[r2SCAN-D4//PBE0-D3(BJ)] gas-phase reaction S(OtBu)2 → S(OH)(OtBu) + Me2C=CH2 (remark: not checked against measurements): ΔH‡ (298 K), one step = 172.2 kJ mol⁻¹
[r2SCAN+SOC] Ca2Au2Pb (P4/mbm), r²SCAN geometry: G/A (ballistic) across (001) = 0.422 ×10¹⁵ S/m², G/A (ballistic) across (100) = 0.346 ×10¹⁵ S/m², G/A (ballistic) across (110) = 0.333 ×10¹⁵ S/m², G/A (ballistic) across (101) = 0.454 ×10¹⁵ S/m², G/A (ballistic) across (111) = 0.455 ×10¹⁵ S/m²